Computed values

Formula  Space group  Case  Theory  Remark  Result
Sr3CrMnO7  Aea2  -  r²SCAN  -  largest spin moment on one atom 2.770 μB
TiNbO$_{4}$  Pca2$_{1}$  -  GGA-PBE  -  largest spin moment on one atom 0.410 μB
Sr$_{2}$FeF$_{6}$  Cmce  -  r²SCAN  -  largest spin moment on one atom 3.720 μB
LiNbO3-type InFeO3  R3c  -1% biaxial strain in the (11-20) plane  r²SCAN  not the ground state  largest spin moment on one atom 4.146 μB; energy relative to the unstrained cell 2.117 meV/atom; mean in-plane stress, positive in tension -2.720 GPa
Fe$_{2}$TiO$_{5}$  Cmc2$_{1}$  -3% [100] uniaxial strain  revPBE  -  largest spin moment on one atom 3.962 μB
CdMnS2  Cm  -  PBE+U  -  largest spin moment on one atom 4.550 μB
YCoSn$_{4}$  Cmmm  -  GGA-PBE  -  largest spin moment on one atom 0.000 μB
V$_{2}$Ni$_{3}$C$_{6}$  Cmmm  -  GGA-PBE  -  largest spin moment on one atom 1.790 μB
AgVOF$_{4}$  P2$_{1}$/c  -  PBE+U  -  largest spin moment on one atom 0.000 μB
CsCoPO$_{4}$  P2$_{1}$  -  r²SCAN  -  largest spin moment on one atom 2.670 μB
CsMnCl3  R-3m  -  GGA-PBEsol  not the ground state  largest spin moment on one atom 4.422 μB
La$_{3}$Ni$_{3}$Bi$_{4}$  I$\bar{4}$3d  -  GGA-PBE  -  largest spin moment on one atom 0.000 μB
NaLiFe$_{2}$F$_{6}$  Amm2  -  GGA-PBEsol  -  largest spin moment on one atom 3.417 μB
HfTi$_{4}$MnNi$_{6}$  P$\bar{3}$m1  -  GGA-PBE  -  largest spin moment on one atom 2.480 μB
Re$_{2}$O$_{4}$Cl$_{5}$  P1  +1.5% (001) biaxial strain, out-of-plane dimension fixed  rev-vdW-DF2  -  largest spin moment on one atom 0.708 μB; energy relative to the unstrained cell 0.107 meV/atom; mean in-plane stress, positive in tension 0.329 GPa
KCrP2S7  C2  -  r²SCAN  -  largest spin moment on one atom 2.720 μB
BiMnS$_{3}$  C2/m  biaxial ε$_{∥}$ = +2.25%, (010) plane  LDA  -  largest spin moment on one atom 2.441 μB
K$_{3}$CrF$_{7}$  P4/mbm  -1.5% [100] uniaxial strain  revPBE  -  largest spin moment on one atom 1.852 μB
Sr$_{2}$TiMnO$_{6}$  P4/mmm  -  GGA-PBE  not the ground state  largest spin moment on one atom 2.438 μB
CuHf  Pm$\bar{3}$m  -  HSE  -  largest spin moment on one atom 0.312 μB
Pb2CoWO6  C2/m  -  PBE+U  -  largest spin moment on one atom 2.740 μB
CoP$_{2}$O$_{6}$  P4$_{2}$/mnm  -  PBE+U  -  largest spin moment on one atom 2.628 μB
Sc$_{2}$Fe$_{4}$O$_{9}$  P2$_{1}$/c  -  r²SCAN  -  largest spin moment on one atom 4.050 μB
VSeTe  -  freestanding sheet, lattice fixed to that of MoSeTe  PW91  -  largest spin moment on one atom 0.915 μB